{"compound": "Sn3GeO4", "space_group": "P1", "method": "MACE-MPA-0 (machine-learned potential)", "remark": "doubtful: it includes the strain energy of another functional's geometry", "ΔE_mix vs. Pca21 GeO and Pca21 SnO [meV per atom]": -5.278}